CaInBr3 in No. 63 | DFT (r2SCAN) | E_form -1.81 eV per atom
In3GaAl2N6 in P3m1 | r2SCAN+D3(BJ)-ATM | E_form -0.62 eV per atom
Tl3Cd2Cl7 in No. 139 | DFT (PBEsol) | E_form -1.04 eV per atom
Sc5Co4Pt in P4/mmm | hybrid DFT (HSE06) | E_form -0.69 eV per atom
LaCo2SnSi in No. 107 | DFT (LDA) (remark: doubtful: it includes the strain energy of another functional's geometry) | E_form -0.58 eV per atom
In3GaP2Sb2 in No. 8 | DFT (r2SCAN) | E_form -0.28 eV per atom
ZrGe2C3 in Imm2 | DFT (r2SCAN) | E_form 0.25 eV per atom
CsBeBr3 in No. 36 | PET-OMAD-S (machine-learned potential) | E_form -1.50 eV per atom
Zr5C2N3 in No. 187 | hybrid DFT (HSE06) | E_form -0.96 eV per atom
BeZnCd2S4 in P-42m | DFT (r2SCAN) | E_form -0.92 eV per atom
In3GaAlSb5 in No. 160 | optB86b-vdW (remark: doubtful: it includes the strain energy of another functional's geometry) | E_form -0.07 eV per atom
ZnPbF6 in No. 148 | PET-MAD-S 1.6 (machine-learned potential) | E_form -2.31 eV per atom
ZrSiCSn in No. 156 | MACE-MPA-0 (machine-learned potential) | E_form 0.41 eV per atom
Cd4PbS4Se in R3m | SG4 | E_form -0.47 eV per atom
AgCu5 in No. 123 | r2SCAN+SOC | E_form 0.06 eV per atom
TaNbWC2 in P2/m | mBEEF (remark: doubtful: it includes the strain energy of another functional's geometry) | E_form -0.37 eV per atom
In5NSb4 in I-4 | optPBE-vdW | E_form 0.00 eV per atom
Ru2O2IBr3 in No. 1 | hybrid DFT (HSE06) (remark: doubtful: it includes the strain energy of another functional's geometry) | E_form -0.57 eV per atom
CuAgZnSiSe4 in No. 82 | optB88-vdW (remark: doubtful: it includes the strain energy of another functional's geometry) | E_form -0.35 eV per atom
Nb4Rh4BiSb3 in No. 215 | DFT (r2SCAN) | E_form -0.37 eV per atom
tungsten tetraboride in No. 194 | RPA@r2SCAN | E_form -0.21 eV per atom
Cs2SeCl4Br2 in No. 139 | PET-OMat-S+D3(BJ) (machine-learned potential) | E_form -1.42 eV per atom
magnesium indium selenide in No. 111 | DFT (r2SCAN) | E_form -0.92 eV per atom
MgCdZn2Te2S2 in P2 | DFT (LDA) | E_form -0.69 eV per atom